[GGA-PBEsol] PtNi5Al2 (R-3m), under an applied pressure of 6 GPa: N(E) within ~0.2 eV of EF = 0.728 states/eV per atom
[r²SCAN+rVV10] GaB3SbAs3 (R3m) (remark: doubtful: the gap is so narrow that the bands may be inverted): conduction-band effective mass = 0.75 mₑ
[GGA-PBE] ordered PbZr0.5Ti0.5O3 (P4/mmm), under an applied pressure of 7.5 GPa: unit-cell parameter a = 5.671 Å, c = 4.048 Å, ρ = 8.284 g/cc, mean NN distance = 2.144 Å, shortest Ti nearest-neighbour distance = 1.939 Å, first-shell Ti bond distance (max.) = 2.024 Å
[GGA-PBE] TiCo2Al (P4/mmm): mean atomic volume = 12.5 Å3/atom
[SevenNet-0 (machine-learned potential)] Ta2Nb4C3 (C2/m), C2/m site ordering, fraction of unlike pairs = 44%: ΔEf = -0.57 eV/atom
[GGA-PBE] Hf3NbN4 (P4/mmm): mean atomic volume = 11.5 Å3/atom
[mBJ] KYS2 (R-3m), -1.5% uniaxial deformation along [1-100]: calculated lowest direct bandgap = 3.953 eV
[DFT-LDA] In2GaAlO6 (P-6m2), at 4 GPa: lowest optical phonon frequency at Γ (imaginary shown as negative) = 90.40 cm-1
[GGA-PBE] PdPtGeSi (Pm): shortest Pt nearest-neighbour distance = 2.429 Å, first-shell Pt bond distance (max.) = 3.141 Å
[MACE-MPA-0 (machine-learned potential)] ScNbC2 (R-3m), -1% equibiaxial strain in (0001): strain energy Es = 3.164 meV per atom, avg. in-plane stress (+ = tension) = -4.288 GPa
[r²SCAN] Sc2In2Al3N7 (R3m): conduction-band effective mass = 0.59 mₑ
[r²SCAN] ordered CuGa0.5Al0.5O2 (P-3m1): calculated lowest direct bandgap = 2.378 eV